Calculated properties

ZrBi2 (space group Pnnm, #58), after r2SCAN structural relaxation, unit cell with c < a < b
functional: LAK
remark: without dispersion, so weakly bound layers or chains may lie too far apart
mean Fermi velocity: 3.80 ×10⁵ m/s